Simulation summary

Sr2Cu2BiSb (C2/m) | r²SCAN | mean Bi–neighbor distance (3 nearest neighbors): 2.682 angstrom | mean Sb–neighbor distance (3 nearest neighbors): 2.594 angstrom
Hf2BiSb5 (Cm) | r²SCAN | mean Bi–neighbor distance (3 nearest neighbors): 3.069 angstrom | mean Sb–neighbor distance (3 nearest neighbors): 2.992 angstrom